Formula	Symmetry	Case	Functional	Remark	Result
the gas-phase dissociative ionization e⁻ + GeMe3(OAc) → GeMe2(OAc) + CH3⁺ + 2 e⁻	-	-	PBE0-D3(BJ)//ωB97X-D3(BJ)	not checked against measurements	thermochemical threshold energy at 0 K 13.38 eV
amorphous Si3N4 with 4.3 NH2 and 4.3 NH per nm²	-	band of the Si-N stretch of NH2 bonded to Si (mixed with the motion of the slab's own bonds; wag of NH2 bonded to Si; 6 modes per cell), 1.2 nm² cell	r²SCAN+rVV10	not checked against measurements; one small patch, and a learned potential made the glass	infrared intensity (per cell, field normal to the surface) 120 km/mol
Si vacancy near the SiO$_{2}$/Si(110) interface	-	6.7 Å into Si from interface 1, 4-fold Si-coordinated site	HISS	one site in one model; shallow levels aren't counted; a nearby site is lower; a lower state of another sort isn't counted	stable charge with the Fermi level at the VBM of Si 1 e; stable charge with the Fermi level at the CBM of Si -2 e
amorphous WO$_{3}$ surface bearing 4.1 OH groups per square nanometer, a model of the native oxide on W metal	-	reaction C2H3O2* + H2O → AcOH + OH* at a full inhibitor layer of acetic acid (bound by AcOH + OH* → C2H3O2* + H2O; 3.4 per nm²), cell footprint 1.46 nm², gas pressure set to 10 Pa	transition-state theory on HSE06-D3(BJ)//r²SCAN+rVV10	r2SCAN+rVV10 missed its lab check on layers' densities and losses; one patch of a glass that a learned potential made; other bonds change too	Arrhenius activation energy of desorption of the gaseous product (250 °C) 0.36 eV; log10 of the rate constant of desorption of the gaseous product in s⁻¹ (250 °C) 12.7
bare Cu(111)	-	reaction C5H4N* + H2O → pyridine + OH* at a full inhibitor layer of pyridine (bound by pyridine → C5H4N* + ½ H2; 4.7 per nm²), 1.48 nm² cell, gas at 10 Pa	transition-state theory on optB88-vdW//r²SCAN+rVV10	r2SCAN+rVV10 missed its lab check on layers' densities and losses	Arrhenius activation energy of desorption of the gaseous product (250 °C) 0.63 eV; log10 of the rate constant of desorption of the gaseous product in s⁻¹ (250 °C) 11.3
gas-phase electron-impact dissociative ionization SnOF$_{2}$ + e⁻ → F⁺ + SnOF + 2e⁻	-	-	PBE0-D3(BJ)//ωB97X-D3(BJ)	not checked against measurements	thermochemical threshold energy at 0 K 20.95 eV
layered hexagonal phase of ZnO with a magnesium cation fraction of 66.7%, constrained to stay flat	-	film constrained in plane to the (0001) net of the wurtzite phase, equibiaxial strain 0%, alloy modeled by one Mg$_{32}$Zn$_{16}$O$_{48}$ SQS	r²SCAN+rVV10	-	volume per cation site 20.63 Å³; c/a ratio 1.378; mean in-plane stress (positive if tensile) -23.3 GPa
H diffusion into the stepped Mo(321) surface	-	H at 1.8 at./nm², from its strongest binding site on the surface to its strongest within 2.15 Å below it, uncorrected for tunneling	RPBE + harmonic transition-state theory on rescaled rev-vdW-DF2 geometries and vibrations	-	log10 of the rate constant in s⁻¹ (200 °C) -2.9; log10 of the rate constant in s⁻¹ (300 °C) -0.1; log10 of the rate constant in s⁻¹ (400 °C) 1.8
c-silicon	-	substitutional hydrogen impurity ($\mathrm{H_{Si}}$), q = +1, H displaced from the lattice site on relaxation, similar to a vacancy–interstitial complex	r2SCAN	rough, as an atom is too loosely held to be harmonic	on-site force constant of H (softest direction) 1.2 eV/Å²; on-site force constant of H (intermediate direction) 1.2 eV/Å²; on-site force constant of H (stiffest direction) 17.7 eV/Å²
gas-phase reaction Ru(EtCp)(dmpd) → Ru(dmpd) + EtCp	-	dmpd: 2,4-dimethylpentadienyl	ωB97M(2)//PBE0-D3(BJ)	not checked against measurements; far from the other functionals	reaction enthalpy at 298 K 562.4 kJ/mol
[Al(NMe2)3]2 adsorbed on hydroxylated α-Al2O3(0001), with 15.3 bridging OH per nm²	-	coverage 0.73 per nm², intact	r²SCAN+rVV10	-	shortest nonbonded distance from adsorbate H to surface O 2.38 Å; largest change in Al-N bond length on adsorption 0.017 Å; largest change in C-N bond length on adsorption 0.010 Å
amorphous indium gallium zinc oxide with an atomic ratio of In:Ga:Zn = 2:1:1	-	O atom (bonded to 3 In and 1 Ga; 2.75 Å from the defect) at an O vacancy (charge 0; the missing O was bonded to 2 In, 1 Ga and 1 Zn; nearest metals Ga at 1.7 Å, In at 2.0 Å, In at 2.2 Å, Zn at 2.2 Å and Zn at 3.1 Å)	r2SCAN	such values missed their lab check; a learned potential made the glass; it may ionize in a larger cell	quadrupole coupling C_Q of ¹⁷O -2.09 MHz; field-gradient asymmetry η 0.47
non-crystalline SiO$_{2}$ carrying 4.1 Si-CH$_{3}$ moieties per nm²	-	etch step (*O)2Si(CH3)2 + HF(g) + HF(g) → (*O)SiF(CH3)2 + *OH + HF(g) (HF breaking the Si-O back bond, with a second HF as the proton's relay), cleavage of the 1.65 Å bond of the Si initially coordinated by O at 1.64 and 1.65 Å and C at 1.84 and 1.85 Å, cell area 1.45 nm²	r²SCAN+rVV10	not checked against measurements; may include the release of crowding strain; one patch of a glass that a learned potential made; one site of one small amorphous model	reaction energy (from the separated reactants to the separated products) -0.71 eV; reaction energy (from the separated reactants to the adsorbed products, before desorption) -0.95 eV
bare Ge(100), with buckled dimers (p(2×2))	-	Hf atom (bonded to 4 Cl, and to Ge of the surface) of intact adsorbed HfCl4, coverage 0.78 per nm²	PBEsol ΔSCF on r²SCAN+rVV10 geometries	its lab check passed, but had no case like this; its calibration, in a metal, may not carry over; less sure, as electrons probably drifted into a level that the hole pulls down; less sure for a transition metal in a compound	core-level Hf 4f7/2 binding energy (from the vacuum level of the adsorbate-free surface, calibrated to one measured line) 21.08 eV
CH2CCHCCH2 adsorbed on Sc/Si-terminated ScSi(010) (axes c < a < b)	-	-	rev-vdW-DF2	this method missed its lab check	formation energy (against CH4(g) and H2(g)) 5.25 eV
PdGa	P213	r2SCAN structure	HSE06 + Boltzmann transport with a constant mean free path	the same calculation in r2SCAN missed its lab check	ordinary weak-field Hall coefficient at 295 K (negative if electron-like) 6.02 ×10⁻¹⁰ m³/C